Simulation summary

Q: What does HISS give for interstitial hydrogen near the interface between amorphous Al2O3 and bixbyite In2O3(001) (2.6 Å into the bixbyite In2O3 from interface 2, bonded to 1 O at charge +1, bonded to 1 Al + 1 In at charge -1) (remark: one site in one model; shallow levels aren't counted)?
A: The lowest-energy charge state throughout the gap of In2O3 (bixbyite) is 1 e.